- reaction Ru(hfac)2(CO)* → Ru(hfac)2* + CO* on Ru(0001), hfac: hexafluoroacetylacetonate: harmonic transition-state theory on r²SCAN+rVV10//rev-vdW-DF2 (remark: the same calculation in rev-vdW-DF2 missed its lab check on barriers; a much lower path may exist) log10 of the rate constant of the forward reaction in s⁻¹ at 200 °C -6.5, log10 of the rate constant of the forward reaction in s⁻¹ at 300 °C -2.7, log10 of the rate constant of the forward reaction in s⁻¹ at 400 °C -0.1, log10 of the reverse rate constant in s⁻¹ at 300 °C, per site at unit coverages -5.8
- Mo(CH₃C(CH₂)(CH₃)N)((CH₃)₃CN) dissociation to Mo((CH₃)₃CN) + CH₃C(CH₂)(CH₃)N (all species adsorbed on Mo(110)): harmonic transition-state theory on r²SCAN+rVV10//rev-vdW-DF2 (remark: the same calculation in rev-vdW-DF2 missed its lab check on barriers; a ligand is bound by another atom than usual; the saddle has no imaginary mode on a rigid slab; the barrier may be too low, as DFT didn't follow the whole path) log10 of the rate constant of the forward reaction in s⁻¹ at 200 °C 3.4, log10 of the rate constant of the forward reaction in s⁻¹ at 300 °C 5.2, log10 of the rate constant of the forward reaction in s⁻¹ at 400 °C 6.4